Simulation summary

ωB97M-V/C-PCM//B3LYP-D4 predicts that the aqueous oxidation of the Ge-Ge bond of Ge(GeH3)2(OH)-GeH3 (a cluster model of germanium) by peracetic acid (3 further explicit waters, etchant at 1 mol/L, one-step oxidation) (remark: this method missed its lab check) has a ΔGTS relative to separated reactants, 2 Ge-O bond formations, Ge-Ge scission, O-O scission and H transfer, 25 °C of 123.7 kJ/mol.